Calculated properties

compound  space group  case  theory  remark  calculated E_gap [eV]
Gd3ScO  Pm-3m  P = 6 GPa  HSE06 hybrid DFT  not the ground state  0.00
2H delafossite AuAlO2  -  -  r2SCANh  -  1.66